Calculated properties

At the r2SCAN meta-GGA level, interstitial H at the Σ9 (221)[1-10] symmetric tilt grain boundary in CsCl-type NiAl (most stable site, one solute atom per 0.74 nm²) shows a shortest H–Ni interatomic distance involving the solute of 1.60 angstrom, a shortest H–Al interatomic distance involving the solute of 2.01 angstrom, a Bader charge on the H solute atom of -0.61 e and a Voronoi volume V_V of solute H of 7.8 Å³.
According to HSE06 on r2SCAN geometries, an O atom (bonded to 2 In and 1 Ga; 3.77 Å from the defect) at an O vacancy holding two H (charge 0; as two H on metals; the missing O was bonded to 2 In, 1 Ga and 1 Zn; nearest metals In at 1.8 Å, Ga at 2.1 Å, Zn at 2.4 Å, In at 2.4 Å and In at 3.4 Å) in a-InGaZnO (In:Ga:Zn = 2:3:1) (remark: such values missed their lab check; a learned potential made the glass) has a ¹⁷O QCC (C_Q) of 5.63 MHz.
According to HSE06 hybrid DFT, ZrNiAl-type YPdAl (cell and coordinates from the r²SCAN meta-GGA) has an average carrier speed at the Fermi level of 5.73 ×10⁵ m/s.
At the DD-r2SCAN level, Ge on Si's site in alpha-quartz SiO2 in P3221 (net spin 0 μB at charge 0 and 1 μB at charge -1) (remark: the same atoms are lower as another defect; one vibration describes it poorly; such values missed their lab check) shows a Huang–Rhys S of the final charge state 0 after a vertical transition at the geometry of charge state -1 of 99, an effective phonon energy at charge 0, 0/-1 configuration coordinate of 28 meV, an effective phonon energy at charge -1, 0/-1 configuration coordinate of 33 meV and a PL band width W(0 K) for hole capture by the -1 state of 0.75 eV.
According to r2SCAN meta-GGA, an O atom (bonded to 1 Ga and 3 Zn; 3.51 Å from the defect) at interstitial H (charge -1; as a hydroxyl; nearest metals Zn at 2.4 Å, Zn at 2.4 Å, Ga at 2.5 Å, Zn at 2.6 Å and Ga at 2.8 Å) in a-InGaZnO (In:Ga:Zn = 4:2:3) (remark: such values missed their lab check; a learned potential made the glass; it may ionize in a larger cell; metals trap two of the electrons, and in HSE06 such forms are almost never as stable as charge +1) has a ¹⁷O QCC (C_Q) of 3.76 MHz and an electric field gradient asymmetry parameter of 0.67.
According to optB88-vdW//rev-vdW-DF2, the reaction Ru(C2H5)Cp(CO)* → Ru(C2H5)(CO)* + (Cp)* on Ru(10-11) (remark: the same calculation in rev-vdW-DF2 missed its lab check; a bond is so stretched that an adsorbate may be little more than its pieces; the barrier may be far too high, as the path may not begin at the reactant's lowest pose; the path may not begin at the reactant's pose) has an E_a from the adsorbed reactant of 0.95 eV.
According to harmonic transition-state theory on rev-vdW-DF2, the reaction MoONCl2* → MoOCl2* + N* on Mo/N-terminated β-Mo2N(001) (remark: this method missed its lab check on barriers) has a lg(k_fwd/s⁻¹) at 200 °C of -4.7, a lg(k_fwd/s⁻¹) at 300 °C of -1.5, a lg(k_fwd/s⁻¹) at 400 °C of 0.7 and a log₁₀(k_−1/s⁻¹), reverse step, per site with θ = 1 for each reacting adsorbate, T = 300 °C of -0.4.
According to rev-vdW-DF2, WOI3 in Pnnm, no. 58 (remark: open d shells are described poorly without a U) has a minimum I-O distance of 3.320 angstrom, a minimum I-W distance of 2.668 angstrom and a minimum O-W distance of 1.900 angstrom.
At the r2SCAN+rVV10 level, Pca2₁ Hf0.5Zr0.5O2 with 6.25% Dy on cation sites, compensated by vacancies on 1.56% of O sites (zero external stress, random alloy modelled by one Hf15Zr15Dy2O63 SQS) shows an effective coordination number of Dy of 6.4, an average first-shell bond length of Dy of 2.270 angstrom, an effective coordination number of Hf of 6.7, an average first-shell bond length of Hf of 2.131 angstrom, an effective coordination number of Zr of 6.6 and an average first-shell bond length of Zr of 2.142 angstrom.
At the rev-vdW-DF2 level, CH3NC(CH2)NCH3 adsorbed on Si-terminated MnP-type RhSi(011) (axes b < a < c) (remark: this method missed its lab check) shows an E_f [CH4(g)/NH3(g)/H2(g) reference] of 3.57 eV.
At the r2SCAN+rVV10 level, the reaction SiH2Cl* → SiH2* + Cl* (further dissociation; following SiH2Cl2 → SiH2Cl* + Cl*; the grafted Si is bonded to three Cu of the surface) on uncovered Cu(111) surface (0.88 nm² slab cell) shows a transition-state interatomic distance of the Si–Cl bond broken in the reaction of 2.64 angstrom and a lower bound on the size of the imaginary frequency along the reaction coordinate at the TS of 128 cm⁻¹.
According to LC-ωPBE-D3(BJ)/SMD//B3LYP-D4, the aqueous reaction Br2 + Ga(OH)2(SbH2)(H2O) → SbH2Br + GaBr(OH)2(H2O) (undissociated molecules at 1 mol/L in pure water, no explicit solvent) (remark: checked against only a few measurements) has a Δ_rG(25 °C) of -262.5 kJ/mol.
At the r2SCAN meta-GGA level, a complex of the Zr vacancy and W at the Hf position in HfZrO4 in Pc, no. 7 (-2 charge state, polar o-phase, Hf and Zr ordered on alternate (001) planes) (remark: such values missed their lab check) shows an initial-state O 1s BE shift vs. pristine bulk (one atom, 3.9 Å from defect center) of -0.45 eV and an initial-state O 1s BE shift vs. pristine bulk (one atom, 4.1 Å from defect center) of -0.91 eV.
At the DFT (PBEsol) level, HfO2:La,Nb (3.12 and 3.12 cat%, respectively) in the monoclinic P21/c phase (zero external stress, random alloy modelled by one Hf30LaNbO64 SQS) (remark: not checked against measurements) shows a shortest pseudocubic lattice parameter of 5.113 angstrom, a second-longest pseudocubic lattice parameter of 5.192 angstrom and a pseudocubic long-axis length of 5.278 angstrom.
According to transition-state theory on RPBE, a single Co adatom on Co(0001) with a quarter monolayer of S (remark: not checked against measurements; the added element's arrangement is assumed) has a single-path hopping rate in the most favourable direction at 25 °C of 1600 s⁻¹, a single-path hopping rate in the most favourable direction at 100 °C of 130000 s⁻¹, a single-path hopping rate in the most favourable direction at 250 °C of 2.1e+07 s⁻¹ and a single-path hopping rate in the most favourable direction at 400 °C of 3.5e+08 s⁻¹.
According to HSE06-D3(BJ)//r2SCAN+rVV10, the reaction HfCl2* + F* + HCl(g) → HfCl3* + HF(g) at a top Hf atom (originally bonded to 6 F) on glassy HfOF2 (lateral cell area of 1.39 nm²) (remark: not checked against measurements; one site of one small amorphous model) has a reaction energy for uptake of the ligand of 0.20 eV.
At the CCSD(T)//ωB97X-D3(BJ) level, the gas-phase dissociative electron attachment e⁻ + CrOCl3 → CrCl3⁻ + O (remark: not checked against measurements; a large triples correction) shows a thermodynamic energy threshold E_thr at 0 K of 0.73 eV.
According to HSE06//r2SCAN+rVV10, initially bare amorphous-phase InGaZnO4 with 12.0 × 10¹⁴ S atoms/cm² incorporated in place of O (lateral cell area of 1.16 nm²) (remark: a rebuilt layer, which a real surface needn't reach; one patch of a glass that a learned potential made; the slab may be too thin) has a ΔV_vac relative to the unmodified surface, referenced to the bulk-like potential in the slab interior of 0.38 eV.
At the rev-vdW-DF2 level, distorted cubic TaN(100), bare, with adsorbed H2S (intact molecule, surface coverage 0.65 nm^-2) (remark: the same calculation in r2SCAN+rVV10 missed its lab check; the thin slab distorts; the surface is metastable, as it has a lower form; at best metastable, as a reacted form is lower in r2SCAN+rVV10) shows an electronic adsorption energy ΔE_ads, exothermic negative of -0.81 eV.
According to r2SCAN meta-GGA, a Ga atom (bonded to 5 O; to 6 O without the defect; 2.52 Å from the defect) at interstitial H (charge +1; as a hydroxyl; nearest metals Ga at 2.5 Å, Ga at 2.5 Å, Ga at 2.7 Å, Ga at 2.7 Å and Ga at 2.8 Å) in a-InGaZnO (In:Ga:Zn = 1:4:1) (remark: such values missed their lab check; a learned potential made the glass) has a nuclear quadrupole coupling constant C_Q of ⁷¹Ga of 16.7 MHz and an electric field gradient asymmetry parameter of 0.25.
According to r2SCAN meta-GGA, the Σ51 (551)[1-10] symmetric tilt grain boundary in rock-salt TaC (remark: not checked against measurements) has an ideal work of separation referenced to relaxed pristine surfaces of 5.19 J m-2 and an ideal work of cleavage of the bulk crystal on the GB planes of 7.12 J m-2.
According to r2SCAN meta-GGA, an In atom (bonded to 5 O; 3.71 Å from the defect) at an O vacancy (charge 0; the missing O was bonded to 2 In and 1 Ga; nearest metals In at 1.7 Å, In at 1.8 Å, Ga at 2.4 Å, In at 3.0 Å and Ga at 3.4 Å) in a-InGaZnO (In:Ga:Zn = 3:2:1) (remark: not checked against measurements; a learned potential made the glass; with the core hole its sign may differ) has an initial-state ΔBE(In 1s) vs. the In mean in the defect-free film of 0.31 eV and an initial-state In 1s core-level shift (CLS) from the same atom's binding energy in the pristine structure of 0.14 eV.
According to PBE0-D3(BJ), the gas-phase reaction CrO2(OH)2 → CrO2(OH) + OH (remark: not checked against measurements) has an enthalpy of bond dissociation at 298 K of 321.5 kJ/mol and a ΔS of reaction at T = 298 K and p = 1 bar of 175 J/(mol K).
According to rev-vdW-DF2, CH3NCH2(a) → CH3NCH(a) + H(a) on the Al-terminated (110) face of Al3Ta has a d(C–H) at the transition state for the bond being cleaved of 1.45 angstrom, an imaginary frequency of the transition state (magnitude, rigid slab) of 354 cm⁻¹, a q_Bader(ads) at the TS of -1.45 e and an E_ZPE(TS) − E_ZPE(IS) of -0.17 eV.
At the HSE06 hybrid DFT level, near-interface N vacancy in Si2N2O/Si(001) (0.4 Å deep on the Si side of interface 2, 3 Si bonds at the site) (remark: one site in one model; this method missed its lab check) shows an effective correlation energy U_eff at charge state 0 of -0.39 eV.
According to DFT (PBEsol), wz-GaN:Ca,Ti with 16.7% Ca and 16.7% Ti as percentages of all cation sites ((0001) film, biaxial strain ε = +2%, one quasi-random cation arrangement in a Ga32Ca8Ti8N48 cell) (remark: not checked against measurements) has an ε_11^S (static, ⊥ c) of 13.13 and a static dielectric tensor component ε_33 at fixed strain of 15.41.
At the transition-state theory on CCSD(T)//PBE0-D3(BJ) level, the gas-phase reaction Sn(NHMe)4 → SnH(NHMe)3 + HN=CH2 (remark: not checked against measurements) shows a log10 of the first-order rate coefficient at the high-pressure limit, in s⁻¹, at 200 °C of -13.1, a log10 of the first-order rate coefficient at the high-pressure limit, in s⁻¹, at 300 °C of -8.5 and a log10 of the first-order rate coefficient at the high-pressure limit, in s⁻¹, at 400 °C of -5.2.
At the r2SCAN+rVV10 level, t-Hf0.5Zr0.5O2:Sc (P42/nmc) with 6.25% Sc on the cation sublattice and 1.56% charge-compensating V_O on the O sublattice (epitaxially strained to the (001) plane of the polar phase at 0% biaxial strain, in its own lowest-energy orientation, single Hf15Zr15Sc2O63 SQS) (remark: not checked against measurements) shows a direction-averaged optical permittivity of 4.88.
At the r2SCAN+rVV10 level, layered hexagonal (held flat) GaN with Mg on 8.33% of the cation sites and Zr on 8.33% of the cation sites (stress-free, one quasi-random Ga40Mg4Zr4N48 cell) (remark: not checked against measurements) shows an energy above the wurtzite phase of 338.6 meV per formula unit.
According to r2SCAN on r2SCAN+rVV10 geometries, a B atom (in B2H6; bonded to 4 H) of reacted B2H6 (rearranged) on amorphous Si3N4 with NH2 and NH surface densities of 4.3 and 4.3 nm⁻², respectively (at a coverage of 0.86/nm²) (remark: one small patch, and a learned potential made the glass; the surface is metastable, as it has a lower form; other products may be lower) has a Bader effective charge of boron in the ground state of 1.76 e, a q_Bader(B) with the core hole (hole charge included) of -0.04 e and a Bader electrons gained by the adsorbate upon core-hole creation (overestimates the charge transfer) of 0.13.
According to scalar-relativistic r2SCAN, a pair of neutral K and Sr atoms in vacuum (best candidate found for the electronic ground state) has an E(HOMO) at a distance of 1.2 Å of -3.17 eV, an E(HOMO) at a distance of 1.3 Å of -2.48 eV, an E(HOMO) at a distance of 1.4 Å of -2.04 eV, an E(HOMO) at a distance of 1.5 Å of -1.82 eV, an E(HOMO) at a distance of 1.6 Å of -1.71 eV and an E(HOMO) at a distance of 1.8 Å of -1.98 eV.
According to r2SCAN on r2SCAN+rVV10 geometries, a free-standing (001) film of 6 cation layers cut from tetragonal (P42/nmc) ZrO2 (indexed on a 3.6 × 3.6 × 5.2 Å cell, with 2 NH3 taken up on each face per 26 Å² cell) (remark: not checked against measurements) has a bulk energy of the parent phase with respect to monoclinic P21/c bulk of 79.8 meV per cation.